First-principles data

α-quartz GeO2 (P3_121, no. 152), vacancy-hydrogen pair (V_Ge–H_i), charge -1, C1 symmetry, local vibrational mode: the 2nd highest of 5, a bend or wag of H across its bond to O
functional: r2SCAN
mode kinetic energy fraction on the defect H: 0.91
fractional contribution to the kinetic energy of the mode from one oxygen atom located 1.02 Å from the defect hydrogen: 0.07
vibration angle of the defect's H atom with respect to the c-axis: 33 deg

alpha-Ge, carbon-nitrogen pair (C_Ge–N_Ge), at the measured lattice, charge -3, C1 symmetry, local vibrational mode: the highest of 5, mainly a stretch of C-N
functional: r2SCAN
mode kinetic energy fraction on the defect N: 0.51
mode kinetic energy fraction on the defect C: 0.49
tilt of the defect N atom's oscillation direction away from ⟨110⟩: 20 deg

ZB InP, beryllium-magnesium pair (Be_In–Mg_In), charge 0, Cs symmetry, local vibrational mode: the 2nd highest of 11 found about its light atoms
functional: r2SCAN
remark: the defect has a further local mode, which wasn't calculated; further local modes may be missing
mode kinetic energy fraction on the defect Be: 0.83
kinetic energy fraction of the mode localized on the larger contributor of the 2 P neighbors at 2.19 Å from the defect Be: 0.08
kinetic energy fraction of the mode localized on the smaller contributor of the 2 P neighbors at 2.19 Å from the defect Be: 0.08
tilt of the defect Be atom's oscillation direction away from ⟨110⟩: 0 deg

HfO2 (Pca21), C on O's site next to Sr on Hf's site, charge -2, at a 4-fold site of O, C1 symmetry, local vibrational mode: the only one, an asymmetric Hf-C-Hf stretch
functional: r2SCAN
mode kinetic energy fraction on the defect C: 0.88

wurtzite GaN (P6_3mc, no. 186), boron-beryllium pair (B_Ga–Be_i), charge +2, Cs symmetry, local vibrational mode: the 10th highest of 13, in a phonon gap
functional: r2SCAN
fractional contribution to the kinetic energy of the mode from one nitrogen atom located 1.56 Å from the defect boron: 0.26
mode kinetic energy fraction on the defect Be: 0.25
fractional contribution to the kinetic energy of the mode from one nitrogen atom located 1.55 Å from the defect boron: 0.22
mode kinetic energy fraction on the defect B: 0.06
fraction of the mode's kinetic energy on a Ga atom 2.46 Å from the defect's Be atom: 0.03
fractional contribution to the kinetic energy of the mode from one nitrogen atom located 1.46 Å from the defect boron: 0.02

wurtzite ZnO (P63mc), Mg on Zn's site next to interstitial Li, charge +1, Cs symmetry, local vibrational mode: the 4th highest of 5, in a phonon gap
functional: r2SCAN
mode kinetic energy fraction on the defect Mg: 0.39
mode kinetic energy fraction on the larger contributor of 2 nearby Zn atoms: 0.09
fractional contribution to the kinetic energy of the mode from one oxygen atom located 1.97 Å from the defect magnesium: 0.09
modal KE fraction (nearby Zn, lower value of 2): 0.06
proportion of the vibrational mode's kinetic energy carried by an O neighbour 1.96 Å away from the Mg of the defect (greater share of 2 such neighbours): 0.04
mode kinetic energy fraction on O at 1.96 Å from the defect Mg atom (lower value of 2 such neighbors): 0.03

cubic GaAs, magnesium-lithium pair (Mg_Ga–Li_i), charge 0, C2v symmetry, local vibrational mode: the 5th highest of 6, shared by the defect's Mg and Li
functional: r2SCAN
mode kinetic energy fraction on the defect Mg: 0.60
mode kinetic energy fraction on the defect Li: 0.15
proportion of the vibrational mode's kinetic energy carried by an As neighbour 2.51 Å away from the Mg of the defect (greater share of 2 such neighbours): 0.07
mode kinetic energy fraction on As at 2.51 Å from the defect Mg atom (lower value of 2 such neighbors): 0.07
fractional contribution to the kinetic energy of the mode from one arsenic atom located 2.49 Å from the defect lithium: 0.03
fractional contribution to the kinetic energy of the mode from one arsenic atom located 2.48 Å from the defect lithium: 0.03

3C-SiC (F-43m), C on Si's site next to P on Si's site, 3C polytype, charge +1, Cs symmetry, local vibrational mode: the highest of 6, mostly of atoms other than the defect's C and P, in a phonon gap
functional: r2SCAN
proportion of the vibrational mode's kinetic energy localised on one carbon atom 1.69 Å from the defect's carbon: 0.21
proportion of the vibrational mode's kinetic energy localised on the carbon neighbour with the greater share among the 2 at 1.67 Å from the defect's carbon: 0.10
mode kinetic energy fraction on the larger contributor of 2 nearby C atoms: 0.07
fraction of the mode's kinetic energy on a C atom 1.81 Å from the defect's P atom: 0.06
proportion of the vibrational mode's kinetic energy localised on one carbon atom 1.72 Å from the defect's carbon: 0.06
fraction of the mode's kinetic energy on a C atom 1.84 Å from the defect's P atom: 0.05

HfSiO4 (I4_1/amd, no. 141), nitrogen-silicon pair (N_O–Si_Hf), charge 0, Cs symmetry, local vibrational mode: the highest of 3, mainly a stretch of Si-N, in a phonon gap
functional: r2SCAN
remark: may depend on the cell's size and k-points
fractional contribution to the kinetic energy of the mode from one oxygen atom located 1.86 Å from the defect silicon: 0.02
vibration angle of the defect's N atom with respect to the c-axis: 53 deg

cubic Y2O3, yttrium-site aluminum, charge +1, C1 but nearly C2 symmetry, local vibrational mode: the only one, mainly a stretch of O-Al
functional: r2SCAN
remark: may lie within the host's longitudinal optical band
fractional contribution to the kinetic energy of the mode from one oxygen atom located 1.83 Å from the defect aluminum: 0.44
mode kinetic energy fraction on the defect Al: 0.16
kinetic energy fraction of the mode localized on an O atom near the defect: 0.08
fractional contribution to the kinetic energy of the mode from one oxygen atom located 1.84 Å from the defect aluminum: 0.02

HfZrO4 (Pc), C on O's site next to Sr on Hf's site, polar orthorhombic phase, Hf and Zr in alternate (001) planes, charge 0, at a 3-fold site of O, C1 symmetry, local vibrational mode: the only one
functional: r2SCAN
remark: the structure may be metastable in r2SCAN
mode kinetic energy fraction on the defect C: 0.80
proportion of the vibrational mode's kinetic energy carried by an O neighbour 1.50 Å away from the C of the defect (greater share of 2 such neighbours): 0.08
mode kinetic energy fraction on O at 1.50 Å from the defect C atom (lower value of 2 such neighbors): 0.07

rocksalt MgO, oxygen-site nitrogen, charge +4, Cs symmetry, local vibrational mode: the 4th highest of 4, mainly a stretch of Mg-N
functional: r2SCAN
remark: may lie within the host's longitudinal optical band
fraction of the mode's kinetic energy on a Mg atom 1.96 Å from the defect's N atom: 0.27
mode kinetic energy fraction on the defect N: 0.25
fraction of the mode's kinetic energy on a nearby O atom (largest contribution among 3 such atoms): 0.12
fraction of the mode's kinetic energy on a nearby O atom (2nd largest contribution among 3 such atoms): 0.10
fraction of the mode's kinetic energy on a nearby O atom (3rd largest contribution among 3 such atoms): 0.03
tilt of the defect N atom's oscillation direction away from ⟨111⟩: 2 deg

zircon (ZrSiO4), hydrogen in an interstitial position, charge +1, C1 symmetry, local vibrational mode: the 2nd highest of 4, a bend or wag of H across its bond to O
functional: r2SCAN
mode kinetic energy fraction on the defect H: 0.90
fractional contribution to the kinetic energy of the mode from one oxygen atom located 1.00 Å from the defect hydrogen: 0.05
kinetic energy fraction of the mode localized on a Si atom near the defect: 0.02
vibration angle of the defect's H atom with respect to the c-axis: 64 deg

monoclinic ZrO2 (P21/c), C on O's site next to Si on Zr's site, charge -2, at a 4-fold site of O, C1 symmetry, local vibrational mode: the highest of 2, shared by the defect's Si and C
functional: r2SCAN
remark: the structure may be metastable in r2SCAN
mode kinetic energy fraction on the defect C: 0.43
mode kinetic energy fraction on the defect Si: 0.26
fractional contribution to the kinetic energy of the mode from one oxygen atom located 1.66 Å from the defect silicon: 0.18
fractional contribution to the kinetic energy of the mode from one oxygen atom located 1.68 Å from the defect silicon: 0.04

ZnTe (F-43m), P on Te's site next to interstitial H, charge 0, C3v symmetry, local vibrational mode: the 3rd highest of 7 found about its light atoms, 2-fold degenerate
functional: r2SCAN
remark: the defect has a further local mode, which wasn't calculated
mode kinetic energy fraction on the defect P: 0.73
kinetic energy fraction of the mode localised on the largest contributor of the 3 Zn neighbours at 2.35 Å from the defect P: 0.07
2nd largest fractional contribution to the mode kinetic energy among the 3 Zn neighbours 2.35 Å away from the P of the defect: 0.07
mode kinetic energy fraction on the defect H: 0.07
fraction of the mode's kinetic energy on a Zn atom 2.35 Å from the defect's P atom (3rd largest fraction among 3 such atoms): 0.07

sapphire (Al2O3), magnesium-nitrogen pair (Mg_Al–N_O), charge +2, C1 symmetry, local vibrational mode: the only one
functional: r2SCAN
remark: may lie within the host's longitudinal optical band
mode kinetic energy fraction on the defect N: 0.58
fractional contribution to the kinetic energy of the mode from one oxygen atom located 1.49 Å from the defect nitrogen: 0.24
fractional contribution to the kinetic energy of the mode from one oxygen atom located 1.50 Å from the defect nitrogen: 0.10
vibration angle of the defect's N atom with respect to the c-axis: 19 deg

A-type La2O3, silicon-strontium pair (Si_La–Sr_La), charge -2, C1 symmetry, local vibrational mode: the highest of 2, mainly a stretch of O-Si
functional: r2SCAN
remark: the structure may be metastable in r2SCAN
fractional contribution to the kinetic energy of the mode from one oxygen atom located 1.71 Å from the defect silicon: 0.59
mode kinetic energy fraction on the defect Si: 0.34
vibration angle of the defect's Si atom with respect to the c-axis: 53 deg

bromellite (BeO), vacancy-hydrogen pair (V_O–H_i), charge -3, C1 symmetry, local vibrational mode: the highest of 3, mainly a stretch of Be-H
functional: r2SCAN
mode kinetic energy fraction on the defect H: 0.93
fraction of the mode's kinetic energy on a Be atom 1.33 Å from the defect's H atom: 0.06
vibration angle of the defect's H atom with respect to the c-axis: 64 deg

c-In2O3, titanium-oxygen pair (Ti_In–O_i), charge -1, C1 symmetry, local vibrational mode: the 4th highest of 4, mostly of atoms other than the defect's O
functional: r2SCAN
remark: may lie within the host's longitudinal optical band
fractional contribution to the kinetic energy of the mode from one oxygen atom located 2.48 Å from the defect oxygen: 0.26
mode kinetic energy fraction on the larger contributor of 2 nearby O atoms: 0.12
fractional contribution to the kinetic energy of the mode from one oxygen atom located 2.44 Å from the defect oxygen: 0.10
mode kinetic energy fraction on the defect O: 0.10
modal KE fraction (nearby O, lower value of 2): 0.08
fraction of the mode's kinetic energy on a Ti atom 1.79 Å from the defect's O atom: 0.04

wurtzite AlN (P63mc), B on Al's site next to Hf on Al's site, charge +1, C1 symmetry, local vibrational mode: the 2nd highest of 2, mostly of atoms other than the defect's B, in a phonon gap
functional: r2SCAN
fractional contribution to the kinetic energy of the mode from one nitrogen atom located 1.68 Å from the defect boron: 0.30
fractional contribution to the kinetic energy of the mode from one nitrogen atom located 1.64 Å from the defect boron: 0.12
fractional contribution to the kinetic energy of the mode from one nitrogen atom located 1.67 Å from the defect boron: 0.11
fractional contribution to the kinetic energy of the mode from one nitrogen atom located 1.70 Å from the defect boron: 0.09

2H-WSe2 (P63/mmc), Cl on Se's site next to interstitial H, 2H polytype, at the measured lattice, charge -1, Cs symmetry, local vibrational mode: the 3rd highest of 3
functional: r2SCAN
mode kinetic energy fraction on the defect H: 0.99
vibration angle of the defect's H atom with respect to the c-axis: 79 deg

zincblende ZnSe, aluminum-hydrogen pair (Al_Zn–H_i), charge 0, C3v symmetry, local vibrational mode: the highest of 3, mainly a stretch of Al-H
functional: r2SCAN
mode kinetic energy fraction on the defect H: 0.97
mode kinetic energy fraction on the defect Al: 0.03
tilt of the defect H atom's oscillation direction away from ⟨111⟩: 0 deg